First-principles data

At the r2SCAN+rVV10 level, La4PTeS2 (P2/m, monoclinic) shows a field gradient Vzz (P) of 0.38 ×10²¹ V/m², a field gradient's asymmetry (P) of 0.77, a field gradient Vzz (Te) of 2.02 ×10²¹ V/m² and a field gradient's asymmetry (Te) of 0.59. According to r2SCAN+U, Mn2Rh2O7 (Fd-3m, cubic) has an elastic constant (C11) of 307 GPa, an elastic constant (C12) of 96.6 GPa and an elastic constant (C44) of 61.0 GPa. At the HSE06 level, CoAsO4 (I41md, tetragonal) shows a theoretical least direct gap of 3.46 eV and a theoretical band gap with spin-orbit coupling of 3.26 eV. At the r2SCAN+rVV10 level, Rb3Ce2AcS6 (C2/m) shows a sizes of spin moments (with spin-orbit coupling, Ce) of 0.99 μB. At the r2SCAN level, LaAg5S4 (C2/m, monoclinic) shows a nearest neighbours (Ag–S) of 2.45 Å and a nearest neighbours (La–S) of 2.88 Å. At the r2SCAN level, Ti2CoPt2CuAl2 (P-4m2) shows an electrons per atom (filled shells, Ti 3d) of 2.9, a band centre from the Fermi level (filled shells, Ti 3d) of -2.60 eV, an electrons per atom (filled shells, Co 3d) of 7.8, a band centre from the Fermi level (filled shells, Co 3d) of -2.55 eV, an electrons per atom (filled shells, Pt 5d) of 8.9 and a band centre from the Fermi level (filled shells, Pt 5d) of -4.65 eV. According to r2SCAN+U, NiSbAsO6 (P-31c, trigonal) has a largest spin moment within a sphere of 1.76 μB, a mean spin splitting in the top 1 eV of filled states of 0.013 eV, a mean spin splitting in the bottom 1 eV of empty states of 0.011 eV and a best other order less best altermagnet of 1.9 meV per magnetic atom. At the r2SCAN+rVV10 level, C5H3BrO2 (P21/c, monoclinic) shows an electrons per atom (filled shells, C 2p) of 2.6, a band centre from the valence band top (filled shells, C 2p) of -5.59 eV, an electrons per atom (filled shells, H 1s) of 0.7, a band centre from the valence band top (filled shells, H 1s) of -6.38 eV, an electrons per atom (filled shells, O 2p) of 4.4 and a band centre from the valence band top (filled shells, O 2p) of -4.35 eV. At the r2SCAN+rVV10 shifted to the HSE06 gap level, Bi2CuF12 (P-1) shows a refractive index at long wavelengths of 1.72, an electronic permittivity of 2.95, a refractive index at 589 nm of 1.79, a birefringence at long wavelengths of 0.145, a birefringence at 589 nm of 0.239 and a Abbe number of 8.6. According to r2SCAN+rVV10, C18H8B2N4S4 (P-1, triclinic) has a hole mass (at 3° from b) of 1.4 m_e, a hole mass (at 8° from the normal to the ab plane) of 9.5 m_e and a hole mass (at 2° from the normal to the bc plane) of 27 m_e. At the r2SCAN level, Ca2Zn6Ga (P-3m1) shows a width of hyperbolic range of 0.00 eV and a mean interband ε2 from 800 to 2500 nm of 58. At the r2SCAN level, Sr2Zn4InAl3 (P-4m2) shows an electrons per atom (filled shells, Al 3p) of 3.1 and a band centre from the Fermi level (filled shells, Al 3p) of -2.28 eV. At the r2SCAN level, LaAuGa6 (P4/mmm) shows a volume of 19.7 Å³/atom. According to r2SCAN+U, Fe3Cr2V(PO4)6 (P1, triclinic) has a mean electron effective mass of 7.20 m_e. At the r2SCAN level, Ti4Ta2C5 (C2/m, monoclinic) shows a field gradient Vzz (Ti) of 3.35 ×10²¹ V/m², a field gradient's asymmetry (Ti) of 0.15, a quadrupole coupling size (Ti) of 20.0 MHz, a highest NQR line (Ti) of 4.27 MHz, a field gradient Vzz (Ta) of 23.0 ×10²¹ V/m² and a field gradient's asymmetry (Ta) of 0.23. According to r2SCAN, YNi2As2 (I4/mmm, tetragonal) (remark: metallic, and in good metals electrons carry most of the heat) has a bulk over shear modulus of 2.35, a longitudinal sound speed of 5.15 km/s, a transverse sound speed of 2.68 km/s, a mean sound speed of 3.00 km/s, a Debye temperature of 355 K and a minimum lattice thermal conductivity of 0.93 W/(m K). According to r2SCAN, NiCu2Al4 (I4/mmm, tetragonal) has a states at the Fermi level per eV per atom of its element (Ni 3d) of 0.27, a states at the Fermi level per eV per atom of its element (Cu 3d) of 0.052 and a states at the Fermi level per eV per atom of its element (Al 3p) of 0.20. At the r2SCAN level, SmAgPb (P63mc, hexagonal) shows a wavelength (dip in reflectance) of 430 nm and a reflectance (dip in reflectance) of 47 %. At the r2SCAN level, VFeIrGa (F-43m, cubic) shows a sizes of spin moments (with spin-orbit coupling, Fe) of 2.43 μB. At the r2SCAN+rVV10 level, C15H13NO3 (P-1, triclinic) shows a field gradient Vzz (N) of -3.15 ×10²¹ V/m², a field gradient's asymmetry (N) of 0.05, a quadrupole coupling size (N) of 1.56 MHz and a highest NQR line (N) of 1.19 MHz. According to r2SCAN+rVV10, Y5Fe2Te2 (Cmcm, orthorhombic) has a log moment slope with log volume of 0.59 and a hydrostatic bulk modulus of 62.6 GPa. According to r2SCAN shifted to the HSE06 gap, TlAgPuS3 (Cmcm, orthorhombic) has a refractive index at long wavelengths of 2.99, an electronic permittivity of 8.95, a refractive index at 589 nm of 2.47, a birefringence at long wavelengths of 0.394, a birefringence at 589 nm of 0.491 and an onset of direct absorption at 1 per μm of 1.26 eV. According to r2SCAN, ScNbRh2Bi2 (Pmn21, orthorhombic) has a bulk over shear modulus of 2.44, a longitudinal sound speed of 4.47 km/s, a transverse sound speed of 2.30 km/s, a mean sound speed of 2.58 km/s, a Debye temperature of 277 K and a minimum lattice thermal conductivity of 0.66 W/(m K). According to r2SCAN+rVV10, Zr3Te2S4 (P3m1) has a wavelength (dip in reflectance) of 520 nm and a reflectance (dip in reflectance) of 28 %.